{"compound": "Sc2PBr3", "space_group": "P4/mmm", "system": "S_{P} defect, 1 of 4 replaced", "method": "DFT (PBE)", "substitution energy E_sub [eV]": -1.84}